{"compound": "gas-phase ligand exchange MoH2Cp2 + SiH2I2 → MoHCp2I + SiH3I", "method": "PW6B95-D3(BJ)//ωB97X-D3(BJ)", "remark": "not checked against measurements", "enthalpy change of the reaction at 298 K [kJ mol⁻¹]": -15.9}
{"compound": "the gas-phase reaction TaO(OiPr)3 → Ta(O)H(OiPr)2 + Me2CO", "method": "PBE0-D3(BJ)", "remark": "not checked against measurements", "reaction enthalpy ΔH_r at T = 298 K [kJ mol⁻¹]": 203.8, "reaction entropy at 298 K and 1 bar [J/(mol K)]": 200}
{"compound": "gas-phase reaction cyclo[C(CHCH3)CHCHCHCH] → cyclo[C(CCH2)CHCHCHCH] + H2", "method": "r2SCAN+rVV10//PBE0-D3(BJ)", "remark": "not checked against measurements", "reaction enthalpy Δ_rH at T = 298 K [kJ mol⁻¹]": 170.5}
{"compound": "the gas-phase reaction InEt2(hmds) + H2O → InEt(hmds)(OH) + C2H6", "system": "hmds: bis(trimethylsilyl)amido", "method": "PBE0-D3(BJ)", "remark": "not checked against measurements", "reaction enthalpy ΔH_r at T = 298 K [kJ mol⁻¹]": -56.8, "reaction entropy at 298 K and 1 bar [J/(mol K)]": 5}
{"compound": "gas-phase silylation Co(tmeda)Cl2 + SiH4 → Co(tmeda)(SiH3)Cl + HCl", "system": "tmeda: tetramethylethylenediamine", "method": "r2SCAN-D4//ωB97X-D3(BJ)", "remark": "not checked against measurements", "enthalpy change of the reaction at 298 K [kJ mol⁻¹]": 140.6}
{"compound": "gas-phase reaction Bi(NEt2)3 → BiH(NEt2)2 + EtN=CHMe", "method": "r2SCAN-D4//PBE0-D3(BJ)", "remark": "not checked against measurements", "reaction enthalpy ΔH_r at T = 298 K [kJ mol⁻¹]": 77.3}
{"compound": "gas-phase reaction Ru(C2H5)Cp(CO) + SiH3OH → RuH(OSiH3)(C2H5)Cp(CO)", "system": "second reactant: a molecular model of a lone silanol, in its smallest model; surface modeled: silica", "method": "PW6B95-D3(BJ)//ωB97X-D3(BJ)", "remark": "not checked against measurements; a species has a lower, rearranged form", "enthalpy change of the reaction at 298 K [kJ mol⁻¹]": 44.0}
{"compound": "bimolecular gas-phase exchange AlF3 + SiH2Cl2 → AlHF2 + SiHCl2F", "method": "CCSD(T)//ωB97X-D3(BJ)", "remark": "not checked against measurements", "enthalpy change of the reaction at 298 K [kJ mol⁻¹]": 24.2}
{"compound": "gas-phase reaction ZnH(NMe2) → Zn + HNMe2", "method": "ωB97M-V//PBE0-D3(BJ)", "remark": "not checked against measurements", "reaction enthalpy ΔH_r at T = 298 K [kJ mol⁻¹]": -6.8, "ΔG_r at 298 K and 1 bar [kJ mol⁻¹]": -39, "ΔG_r at 500 K and 1 bar [kJ mol⁻¹]": -62, "ΔG_r at 700 K and 1 bar [kJ mol⁻¹]": -83}
{"compound": "gas-phase silylation reaction Hf(CH3O)4 + Si2H6 → Hf(CH3O)3(SiH3) + SiH3OCH3", "method": "r2SCAN-D4//ωB97X-D3(BJ)", "remark": "not checked against measurements", "enthalpy change of the reaction at 298 K [kJ mol⁻¹]": 72.4}
{"compound": "gas-phase reaction Sb(OtBu)3 → Sb(OH)(OtBu)2 + Me2C=CH2", "method": "CCSD(T)//PBE0-D3(BJ)", "remark": "not checked against measurements", "reaction enthalpy ΔH_r at T = 298 K [kJ mol⁻¹]": 60.8}
{"compound": "gas-phase reaction GaH2(OiPr) → GaH2(OH) + propene", "method": "CCSD(T)//PBE0-D3(BJ)", "remark": "not checked against measurements", "reaction enthalpy ΔH_r at T = 298 K [kJ mol⁻¹]": 56.5}
{"compound": "gas-phase ligand exchange Ir(acac)(CO)2 + SiH3N(CH3)2 → Ir(N(CH3)2)(CO)2 + SiH3OC(CH3)(CHC(CH3)(O))", "system": "acac: acetylacetonate", "method": "PW6B95-D3(BJ)//ωB97X-D3(BJ)", "remark": "not checked against measurements", "enthalpy change of the reaction at 298 K [kJ mol⁻¹]": 123.3}
{"compound": "gas-phase reaction Ti(CH3CH(CH3)O)4 → Ti(CH3CH(CH3)O)3(CH3) + CH3CHO", "method": "PBE0-D3(BJ)", "remark": "not checked against measurements", "reaction enthalpy Δ_rH at T = 298 K [kJ mol⁻¹]": 196.0, "reaction entropy at 298 K and 1 bar [J/(mol K)]": 185}
{"compound": "gas-phase reaction MoO2F2 + NH3 → MoO2F(NH2) + HF", "method": "r2SCAN-D4//PBE0-D3(BJ)", "remark": "not checked against measurements", "reaction enthalpy ΔH_r at T = 298 K [kJ mol⁻¹]": 47.7}
{"compound": "the gas-phase addition MoO2I2 + SiH4 → MoO(SiH3)(OH)I2", "method": "ωB97M-V//ωB97X-D3(BJ)", "remark": "not checked against measurements", "enthalpy change of the reaction at 298 K [kJ mol⁻¹]": 21.2, "molar Gibbs energy change on reaction at 100 °C and a pressure of 1 bar [kJ mol⁻¹]": 72.0, "molar Gibbs energy change on reaction at 200 °C and a pressure of 1 bar [kJ mol⁻¹]": 85.5, "molar Gibbs energy change on reaction at 300 °C and a pressure of 1 bar [kJ mol⁻¹]": 98.8, "molar Gibbs energy change on reaction at 400 °C and a pressure of 1 bar [kJ mol⁻¹]": 111.8}